Sr₅Se₇ in P-1
functional: r²SCAN+rVV10
Pugh's ratio B/G: 2.26
longitudinal wave velocity: 3.71 km s⁻¹
transverse sound velocity: 1.96 km s⁻¹
vm: 2.19 km s⁻¹
Debye temperature θD: 207 K
minimum lattice thermal conductivity κ_min: 0.43 W/m·K

Tl2PuSbSe4 in P2/m
functional: r²SCAN+rVV10
average electron effective mass: 0.27 mₑ

ScTi₃N₄ in Cmmm
functional: r²SCAN
optical absorption per unit volume of a small spherical particle in water between 400 and 700 nm: 39 μm²/μm³
optical absorption per unit volume of a small spherical particle in water between 700 and 1350 nm: 3.4 μm²/μm³

HfInBi₂ in R-3m
functional: r²SCAN+rVV10
Hf–Bi nearest-neighbor distance: 3.10 Å
In–Bi nearest-neighbor distance: 3.35 Å